Computed values

DFT (LDA) run on MoW2S6 [Cm], neutral antisite tungsten on the sulfur sublattice (W_S) (site 2 of 6), 36-site supercell finished: net spin magnetic moment per cell = 2 μB, largest on-site spin moment = 1.178 μB
DFT-PBEsol run on AlSc5N6 [P2/m] finished: a = 5.413 Å, b = 3.120 Å, cell parameter along the c axis = 7.637 Å, conventional-cell β = 90.31 °
DFT (LDA) run on Al4Te2SeS, substitutional phosphorus impurity at the sulfur site (P_S) in a sheet, substitution level 1/4 (remark: doubtful) finished: electron work function = 5.12 eV
SevenNet-0 (machine-learned potential) run on TiSiO4 [C2], substitutional hafnium impurity at the titanium site (Hf_Ti), substitution level 1/6 finished: substitutional energy = -0.68 eV